| crystal | symmetry | system | functional | remark | isotropic ⁶⁹Ga hyperfine coupling a [MHz] | axial ⁶⁹Ga hyperfine coupling b (A∥ = a + 2b) [MHz] |
|---|---|---|---|---|---|---|
| wurtzite GaN | P63mc | Mg on Ga's site next to Mg on Ga's site, charge -1, spin 1/2, about Cs symmetry, nucleus: Ga with 4 N at 1.93 to 1.95 Å, 1.93 Å from the atom with the most spin, mean of 2 alike | r2SCAN on HSE06 geometries | the isotropic part lacks core polarization; in a test radical the isotropic part was over 25% off the all-electron value | -88.9 | -2.18 |
| beta-Ga2O3 | - | complex formed by Be incorporated on the Ga sublattice and Hf incorporated on the Ga sublattice, charge +1, spin 1/2, on the Ga site with 4 O at a mean 1.84 Å and the Ga site with 6 O at a mean 2.00 Å, about C1 symmetry, nucleus: Ga with 6 O at 1.92 to 2.11 Å, 2.11 Å from the atom with the most spin | PBEsol on HSE06 geometries | the isotropic part lacks core polarization | -50.2 | -0.90 |
| zinc-blende GaAs | F-43m | B on Ga's site next to Ga on As's site, charge +1, spin 1/2, about Cs symmetry, nucleus: Ga with 3 As at 2.44 to 2.47 Å and 1 Ga at 2.57 Å, 2.57 Å from the atom with the most spin, mean of 2 alike | DD-PBE0 on HSE06 geometries | probably depends on the cell's size; the isotropic part lacks core polarization | 242 | 36.6 |
| zinc-blende GaP | F-43m | Cd on Ga's site next to a vacancy of P, charge +1, spin 1/2, about Cs symmetry, nucleus: Ga with 4 P at 2.36 to 2.39 Å, 3.68 Å from the atom with the most spin, mean of 2 alike, the lower in isotropic coupling's size of 2 such | r2SCAN on HSE06 geometries | this charge is never the stable one; the isotropic part lacks core polarization; in a test radical the isotropic part was over 25% off the all-electron value | 15.3 | 2.11 |